Computed values

With HSE06, we obtain for Pt3IrSc2 (R-3m) an elastic stiffness coefficient c33 of 338.1 GPa, an elastic stiffness coefficient c44 of 65.63 GPa, a highest Γ-point phonon frequency of the simulation cell of 263.9 cm-1, a VRH Poisson's ratio of 0.328, an aggregate compressional wave velocity VP of 4.725 km/s and a shear sound speed (polycrystalline) of 2.390 km/s.

With PBEsol, we obtain for Ni2TaP2 (P-3m1) an elastic stiffness coefficient c33 of 309.9 GPa, an elastic stiffness coefficient c44 of 57.12 GPa, a VRH Poisson's ratio of 0.359, an aggregate compressional wave velocity VP of 5.722 km/s, a shear sound speed (polycrystalline) of 2.682 km/s and a Debye temperature derived from elastic moduli of 380.1 K.

With PBEsol, we obtain for YPt3As (I4mm) an elastic stiffness coefficient c33 of 299.4 GPa, an elastic stiffness coefficient c44 of 52.75 GPa, a VRH Poisson's ratio of 0.359, an aggregate compressional wave velocity VP of 4.202 km/s, a shear sound speed (polycrystalline) of 1.968 km/s and a Debye temperature derived from elastic moduli of 252.0 K.

Calculations on Pd4ScLa2Sb3 (P-4m2) with PBEsol yield an elastic stiffness coefficient c33 of 138.4 GPa, an elastic stiffness coefficient c44 of 15.46 GPa and a VRH Poisson's ratio of 0.387.

Calculations on NbAu4 (I4/mmm) with PBEsol yield an elastic stiffness coefficient c33 of 213.0 GPa, an elastic stiffness coefficient c44 of 56.61 GPa, a VRH Poisson's ratio of 0.403, an aggregate compressional wave velocity VP of 3.664 km/s, a shear sound speed (polycrystalline) of 1.479 km/s and a Debye temperature derived from elastic moduli of 193.9 K.

Calculations on Sc4Pt3Ga (R-3m) with PBEsol yield an elastic stiffness coefficient c33 of 205.2 GPa, an elastic stiffness coefficient c44 of 29.64 GPa, a VRH Poisson's ratio of 0.366, an aggregate compressional wave velocity VP of 4.316 km/s, a shear sound speed (polycrystalline) of 1.984 km/s and a Debye temperature derived from elastic moduli of 255.9 K.

With PBEsol, we obtain for Ti3AsSe3 (P63/m) an elastic stiffness coefficient c33 of 134.5 GPa, an elastic stiffness coefficient c44 of 58.76 GPa, a VRH Poisson's ratio of 0.235, an aggregate compressional wave velocity VP of 4.922 km/s, a shear sound speed (polycrystalline) of 2.898 km/s and a Debye temperature derived from elastic moduli of 346.9 K.

Calculations on NbZrN2 (P63mc) with HSE06 yield an elastic stiffness coefficient c33 of 555.8 GPa, an elastic stiffness coefficient c44 of 169.8 GPa and a VRH Poisson's ratio of 0.275.